Task: estimate the rev-vdW-DF2 result for TaW2 (#139).
Answer: ΔEf -0.11 eV atom⁻¹

Q: What does LDA give for TlGaPAs (#160)?
A: The ΔEf is -0.07 eV atom⁻¹.

Q: What does r²SCAN give for Co4HfZrSi4 (Cmmm) (remark: doubtful: it includes the strain energy of another functional's geometry)?
A: The ΔEf is -0.74 eV atom⁻¹.

Q: What does PET-OMAD-S (machine-learned potential) give for Ba2PCl (#166)?
A: The ΔEf is -1.67 eV atom⁻¹.

Q: What does PET-OMAD-S (machine-learned potential) give for wurtzite AlAs?
A: The ΔEf is -0.43 eV atom⁻¹.
Experiment gives AlAs (F-43m) a formation enthalpy of -27.8 kcal/mol (298 K).

Task: estimate the GGA-PBEsol result for TiV2CN2 (#187).
Answer: ΔEf -1.03 eV atom⁻¹

Q: What does GGA-PBEsol give for ZrWN (P4/nmm)?
A: The ΔEf is -0.29 eV atom⁻¹.

Q: What does PET-OMat-S (machine-learned potential) give for TiNbCu2 (#47)?
A: The ΔEf is 0.02 eV atom⁻¹.